Formula & Symmetry & Method & Result \\
\hline
orthorhombic O4RhV & Cmcm, no. 63 & r2SCAN & electronic part of the relative permittivity (εel) 7.03; ionic dielectric constant 2.65; refr. index 2.65; optical anisotropy Δn 0.156; below-gap reflectance 0.204; αel 11.5 Å³ per formula unit \\
cubic AlFeRuTa & F-43m, no. 216 & HSE06 & electronic part of the relative permittivity (εel) 19.8; refr. index 4.45; optical anisotropy Δn 0.000; below-gap reflectance 0.401; αel 11.2 Å³ per formula unit \\
SrAlON & Pca21 & HSE06 & electronic part of the relative permittivity (εel) 3.71; refr. index 1.93; optical anisotropy Δn 0.038; below-gap reflectance 0.100; αel 6.44 Å³ per formula unit \\
monoclinic BaBiGaO4 & P2_1/m, no. 11 & r2SCAN & electronic part of the relative permittivity (εel) 3.68; ionic dielectric constant 10.6; refr. index 1.92; optical anisotropy Δn 0.019; below-gap reflectance 0.099; αel 14.3 Å³ per formula unit \\
NASICON-type As3Hf2NaO12 & - & r2SCAN & electronic part of the relative permittivity (εel) 2.93; ionic dielectric constant 6.20; refr. index 1.71; optical anisotropy Δn 0.021; below-gap reflectance 0.069; αel 26.0 Å³ per formula unit \\
orthorhombic Lu3O7Ta & C222_1, no. 20 & r2SCAN & electronic part of the relative permittivity (εel) 4.28; ionic dielectric constant 17.8; refr. index 2.07; optical anisotropy Δn 0.054; below-gap reflectance 0.121; αel 17.5 Å³ per formula unit \\
orthorhombic CuScSe3Sr & Cmcm, no. 63 & HSE06 & electronic part of the relative permittivity (εel) 7.05; refr. index 2.66; optical anisotropy Δn 0.231; below-gap reflectance 0.205; αel 21.8 Å³ per formula unit \\
CaY2Te4 & P2/m & r2SCAN and r2SCAN+rVV10 & electronic part of the relative permittivity (εel) 7.30; ionic dielectric constant 7.11; refr. index 2.70; optical anisotropy Δn 0.284; below-gap reflectance 0.211; αel 38.7 Å³ per formula unit \\